Computed values

According to PBEsol on HSE06 geometries, Sc on Zr's site next to interstitial H in monoclinic ZrO2 in P21/c (charge -1, spin 1/2, about C1 symmetry, nucleus: Zr with 7 O at 2.13 to 2.26 Å, with the most spin) (remark: hardly checked against measurements for such a metal; this charge is never the stable one; the orbital term is left out, and may be large; the isotropic part lacks core polarization) has an axial hyperfine parameter b of ⁹¹Zr (defined by A∥ = a + 2b) of -8.25 MHz.